Computed values

With r2SCAN, we obtain for CoAl (Pm-3m) (in tension along [110], other stresses relaxed) (remark: run without spin, though a magnetic state lies lower at the highest stress; past the first instability in r2SCAN) a strain energy at 27.5% tensile strain of 534.8 meV per atom and a strain energy at 30% tensile strain of 600.3 meV per atom. Calculations on solid Cr(C15H22)(CO)3 (C15H22 has SMILES Cc1ccc2c(c1)C(C)(C)CCCC2C) (molecular solid, SG P212121, 4 f.u./primitive cell) with r²SCAN+rVV10//rev-vdW-DF2 (remark: the same calculation in rev-vdW-DF2 missed its lab check on differences between like compounds) yield an E_sub (no ZPE or thermal corrections) of 132.1 kJ mol⁻¹ and a sublimation enthalpy at 298 K from the static energy with a −2RT correction of 127.2 kJ mol⁻¹. With HSE06-D3(BJ) on r²SCAN+rVV10 geometries, we obtain for one P atom on free-standing single-layer 1H-MoS₂ with an opposite-face S divacancy of minimal separation (permeation TS) (remark: bonds of the sheet break open) a total magnetization of 3 μ_B and a calculated gap between the highest occupied and lowest unoccupied states at Γ for a sheet supercell of 79 atoms of 0.57 eV. With HSE06, we obtain for the Si_{Al}-Va_{Al} complex in wurtzite AlN (P6₃mc) (charge 0, spin 1, about C1 symmetry, nucleus: Al with 4 N at 1.86 to 1.92 Å, 5.03 Å from the atom with the most spin) an e²qQ/h of ²⁷Al of -3.77 MHz, a quadrupole asymmetry parameter of 0.06, a spin-up minus spin-down electron count in the atom's Voronoi cell of 0.000 electrons, an atomic s spin population ρs (PAW sphere) of -0.003 electrons, a net p-electron spin within the atom's projector augmented-wave sphere of -0.005 electrons and an atomic d spin population ρd (PAW sphere) of 0.004 electrons. Calculations on the band of the bend of CH bonded to two C and Hf (mixed with the Si-O stretch of OH bonded to Si; the 5th highest in wavenumber of 6 such; 5 modes per cell) at the reacting site after the step O-H* + HfCp2Cl2 → O-Hf(C5H5)2Cl* + HCl on (101)-oriented alpha-cristobalite SiO₂ with 4.9 Q3 Si-OH surface sites per nm² (A_cell = 1.6 nm²) with r²SCAN+rVV10 (remark: such values missed their lab check in r2SCAN+rVV10; the product may have lower forms) yield an intensity-weighted band center in the harmonic approximation of 937 cm-1. Calculations on the reaction Ga-O + H2 → Ga-H + H-O of one molecule with one Ga-O bond in amorphous Ga2O3 (at one 1.92 Å bond picked as typical, with the attacked Ga bonded to 5 O, and the leaving O to 3 Ga at angles of 113° and 115° to the bond) with PBE0-D3(BJ) on r²SCAN+rVV10 geometries (remark: not checked against measurements; a learned potential made the glass; the search is unsure in glasses with a metal) yield an E(pre-reaction complex) − E(empty glass) − E(free molecule) of 0.60 eV. Calculations on a Zn atom (with a share of the trapped electrons; neighbours O at 1.93, 1.95 and 2.40 Å; nearest metal Ga at 2.42 Å; 1.56 Å from the defect) at an O vacancy with one H 2.0 Å away (charge -1; as H on metal; the missing O was bonded to 1 In, 1 Ga and 1 Zn; the metals nearest to the vacant site are Zn at 1.6 Å, Ga at 1.7 Å, In at 2.3 Å, Zn at 3.4 Å and In at 3.4 Å) in amorphous InGaZnO_x (In/Ga/Zn molar ratio 5/1/6) with r2SCAN (remark: not checked against measurements; a learned potential made the glass; it may ionize in a larger cell; metals trap two of the electrons, and in HSE06 such forms are almost never as stable as charge +1; without the cell's charged background, about 0.2 eV higher per unit of positive charge; with the core hole its sign may differ) yield an initial-state zinc 1s core-electron binding energy minus its mean value in the film without defects of 0.46 eV and a Zn 1s binding energy shift without final-state effects, relative to the same atom in the absence of the defect of 0.50 eV. With r2SCAN, we obtain for the antipolar Pbca phase of ZrO₂ with Ga substituted on 6.25% of the cation sites and 1.56% of the O sites vacant for charge compensation (coherent with the (111) plane of the polar phase at +3% biaxial strain, in its own most stable orientation, one SQS supercell (Zr₃₀Ga₂O₆₃)) (remark: not checked against measurements) a shortest pseudocubic lattice parameter of 5.113 Å, a middle pseudocubic lattice parameter of 5.154 Å and a longest pseudocubic lattice parameter of 5.305 Å. Calculations on Au_{Zr} in zircon-type ZrSiO₄ with HSE06 (remark: spin-orbit coupling matters here, and is left out; less sure for a partly filled d or f shell; the host's gap may be too narrow) yield an E(0/-) - E_VBM of 1.60 eV, an E_CBM - E(0/-) of 4.85 eV, an E(-/2-) - E_VBM of 2.63 eV, an E_CBM - E(-/2-) of 3.83 eV, an E(2-/3-) - E_VBM of 4.61 eV and an E_CBM - E(2-/3-) of 1.85 eV. Calculations on the As_{Ga}-Va_{Ga} complex in cubic GaAs (charge 0, spin 1/2, about C1 symmetry, nucleus: As with 3 Ga at 2.43 to 2.46 Å, with the most spin) with r²SCAN on HSE06 geometries (remark: probably depends on the cell's size) yield a spin-up minus spin-down electron count in the atom's Voronoi cell of 0.409 electrons. With LDA + Landauer transport, we obtain for Co at the Σ9 (221)[1-10] symmetric tilt grain boundary in fcc Ir (substituting for Ir, 4.51 solute atoms per nm²) (remark: the same calculation in r2SCAN missed its lab check on pure metals' clean boundaries; the functionals differ widely on the added resistance; what a magnetic solute adds depends strongly on the functional; may not be converged) a solute contribution to the specific grain boundary resistance of 0.107 fΩ m², an area-normalized resistance of 0.713 fΩ m², an average electron reflection coefficient of 58.6 % and a Landauer conductance per unit area of 0.8220 ×10¹⁵ S/m². Calculations on the Al_{Hf}-Al_{Hf} complex in m-HfO₂ (charge -1, spin 1/2, about C1 symmetry, nucleus: Hf with 7 O at 2.02 to 2.32 Å, 2.18 Å from the atom with the most spin) with r²SCAN on HSE06 geometries (remark: this charge is never the stable one; the isotropic part lacks core polarization) yield a Hf-177 isotropic HFCC of -2.48 MHz and a ¹⁷⁷Hf anisotropic hyperfine parameter b (A∥ = a + 2b) of 1.29 MHz. With r2SCAN, we obtain for an In atom (bonded to 6 O; 3.78 Å from the defect) at interstitial H (charge +1; as a hydroxyl; nearest metals In at 2.4 Å, Ga at 2.4 Å, Ga at 2.5 Å, In at 2.6 Å and In at 3.8 Å) in amorphous InGaO_x (In/Ga = 1/1) (remark: not checked against measurements; a learned potential made the glass; without the cell's charged background, about 0.2 eV higher per unit of positive charge; with the core hole its sign may differ) an initial-state indium 1s core-electron binding energy minus its mean value in the film without defects of -0.24 eV and an In 1s binding energy shift without final-state effects, relative to the same atom in the absence of the defect of 0.16 eV. Calculations on the gas-phase reaction PtI → Pt + I with a collision-limit estimate on CCSD(T)//PBE0-D3(BJ) (remark: not checked against measurements; spin-orbit coupling is treated only roughly; a ground state's spin is unsure; the program warned about an electronic state) yield a log10(k∞,max/s⁻¹) at 200 °C of -10.8, a log10(k∞,max/s⁻¹) at 300 °C of -6.3 and a log10(k∞,max/s⁻¹) at 400 °C of -3.2. Calculations on Ta substitutional at the Hf site of freestanding single-layer 1T-HfS₂ with HSE06 (remark: depends on the cell's size; a charge is only barely stable; such values missed their lab check) yield an E(0/-) - E_VBM of 2.05 eV, an E_CBM - E(0/-) of 0.13 eV and a Fermi-level position of the 0/-1 charge-state transition, with the vacuum level as zero of -5.01 eV. Calculations on randomly placed S atoms on N sites in ZrN (Fm-3m) (2.9 per 100 lattice sites, or 6% of the N sites, atoms at rest, averaged over directions) with r²SCAN + Kubo-Greenwood on PBEsol geometries yield a residual electrical resistivity of 9.4 micro-ohm cm and a residual resistivity per unit defect concentration of 3.3 μΩ cm per % of sites.